Calculations on Sr2MnZnO2SeS (space group P3m1) (2 + 2 superlattice) with DFT (r2SCAN) yield an onset of strong absorption (10 per μm) of 3.832 eV, a reflectance at 589 nm of 15.66 %, a refractive index at 589 nm of 2.310, an extinction coefficient at 589 nm of 0.025, a refractive index at 193 nm of 2.239 and an extinction coefficient at 193 nm of 1.291.

With DFT (PBEsol), we obtain for orthorhombic ordered AlSb$_{0.5}$As$_{0.5}$ (space group Cmmm) (3:3 superlattice) an onset of strong absorption (10 per μm) of 2.232 eV, a reflectance at 589 nm of 38.36 %, a refractive index at 589 nm of 4.227, an extinction coefficient at 589 nm of 0.329, a refractive index at 193 nm of 0.869 and an extinction coefficient at 193 nm of 2.350.

With r²SCAN+D3(BJ), we obtain for monoclinic ordered Cd$_{0.5}$Hg$_{0.5}$O (space group P2$_{1}$/c) (2:2 superlattice) an onset of strong absorption (10 per μm) of 2.086 eV, a reflectance at 589 nm of 21.63 %, a refractive index at 589 nm of 2.642, an extinction coefficient at 589 nm of 0.470, a refractive index at 193 nm of 1.727 and an extinction coefficient at 193 nm of 1.124.

With mBEEF, we obtain for monoclinic ordered Ag$_{2}$SiTe$_{0.5}$S$_{0.5}$Se$_{2}$ (space group Cm) (1:1 superlattice) an onset of strong absorption (10 per μm) of 2.245 eV, a reflectance at 589 nm of 27.89 %, a refractive index at 589 nm of 3.211, an extinction coefficient at 589 nm of 0.282, a refractive index at 193 nm of 2.055 and an extinction coefficient at 193 nm of 1.552.

Calculations on rutile TiO2 (space group P42/mnm) with TASK yield an onset of strong absorption (10 per μm) of 3.504 eV, a reflectance at 589 nm of 20.25 %, a refractive index at 589 nm of 2.636, an extinction coefficient at 589 nm of 0.000, a refractive index at 193 nm of 1.729 and an extinction coefficient at 193 nm of 0.858. As measured, it has a refractive index of 2.58 (rutile, single crystal, at 633 nm).

Calculations on monoclinic Ba$_{2}$CPNI$_{2}$ (space group Cm) with DFT (r2SCAN) yield an onset of strong absorption (10 per μm) of 3.147 eV, a reflectance at 589 nm of 14.45 %, a refractive index at 589 nm of 2.226, an extinction coefficient at 589 nm of 0.000, a refractive index at 193 nm of 2.083 and an extinction coefficient at 193 nm of 1.158.

Calculations on tetragonal AgTlS (space group P4/nmm) with DFT (PBEsol) yield an onset of strong absorption (10 per μm) of 0.976 eV, a reflectance at 589 nm of 39.49 %, a refractive index at 589 nm of 3.867, an extinction coefficient at 589 nm of 1.370, a refractive index at 193 nm of 1.480 and an extinction coefficient at 193 nm of 2.194.

With DFT (r2SCAN), we obtain for monoclinic ordered Ba$_{0.5}$Sr$_{0.5}$CdBiH (space group P2$_{1}$/m) (2:2 superlattice) an onset of strong absorption (10 per μm) of 1.690 eV, a reflectance at 589 nm of 44.20 %, a refractive index at 589 nm of 4.630, a refractive index at 193 nm of 0.848 and an extinction coefficient at 193 nm of 1.702.

With r²SCANh, we obtain for TiSnO4 (space group Pca21) (2 + 2 superlattice) an onset of strong absorption (10 per μm) of 4.367 eV, a reflectance at 589 nm of 14.88 %, a refractive index at 589 nm of 2.256, an extinction coefficient at 589 nm of 0.000, a refractive index at 193 nm of 1.978 and an extinction coefficient at 193 nm of 1.030.

Calculations on monoclinic ordered Rb$_{0.5}$K$_{0.5}$O (space group C2/m) (2:2 superlattice) with DFT (r2SCAN) yield an onset of strong absorption (10 per μm) of 3.642 eV, a reflectance at 589 nm of 6.523 %, a refractive index at 589 nm of 1.686, an extinction coefficient at 589 nm of 0.000, a refractive index at 193 nm of 1.854 and an extinction coefficient at 193 nm of 0.225.

With hybrid DFT (HSE06), we obtain for delafossite copper aluminum oxide (space group R$\bar{3}$m) an onset of strong absorption (10 per μm) of 4.004 eV, a reflectance at 589 nm of 14.04 %, a refractive index at 589 nm of 2.198, an extinction coefficient at 589 nm of 0.000, a refractive index at 193 nm of 1.117 and an extinction coefficient at 193 nm of 0.644.

With revTPSS, we obtain for cubic calcium titanate an onset of strong absorption (10 per μm) of 2.818 eV, a reflectance at 589 nm of 21.46 %, a refractive index at 589 nm of 2.726, an extinction coefficient at 589 nm of 0.000, a refractive index at 193 nm of 2.092 and an extinction coefficient at 193 nm of 1.155. Measurements on CaTiO3 (perovskite, orthorhombic, Pnma) find a refractive index of 2.38 (at 589 nm).

With DFT (r2SCAN), we obtain for Cd3S2Se (space group Cc) an onset of strong absorption (10 per μm) of 2.987 eV, a reflectance at 589 nm of 19.15 %, a refractive index at 589 nm of 2.531, an extinction coefficient at 589 nm of 0.229, a refractive index at 193 nm of 2.116 and an extinction coefficient at 193 nm of 1.711.

Calculations on Zn2Cd2SeTe3 (space group R3m) (4 + 4 superlattice) with DFT (PBEsol) yield an onset of strong absorption (10 per μm) of 2.142 eV, a reflectance at 589 nm of 31.48 %, a refractive index at 589 nm of 3.498, an extinction coefficient at 589 nm of 0.432, a refractive index at 193 nm of 1.413 and an extinction coefficient at 193 nm of 2.317.

Calculations on tetragonal germanium dioxide with DFT (PBEsol) yield an onset of strong absorption (10 per μm) of 4.205 eV, a reflectance at 589 nm of 14.50 %, a refractive index at 589 nm of 2.230, an extinction coefficient at 589 nm of 0.010, a refractive index at 193 nm of 2.329 and an extinction coefficient at 193 nm of 0.517. In experiments on GeO2 (P42/mnm), the refractive index is 2.016 (crystalline, 6-coordinated Ge, at 589 nm, mean over crystal directions if anisotropic).

With DFT (r2SCAN), we obtain for tetragonal ordered Sc$_{0.5}$In$_{0.5}$N (space group P$\bar{4}$2$_{1}$m) (2:2 superlattice) an onset of strong absorption (10 per μm) of 3.129 eV, a reflectance at 589 nm of 20.99 %, a refractive index at 589 nm of 2.691, an extinction coefficient at 589 nm of 0.007, a refractive index at 193 nm of 2.305 and an extinction coefficient at 193 nm of 1.913.